{"formula": "Cu2BeGeS4", "sg": "I-42m", "xc": "r2SCAN+rVV10", "theoretical density [g/cm3]": 4.12, "energy relative to competing phases [meV/atom]": 24, "E_coh [eV per atom]": 4.17}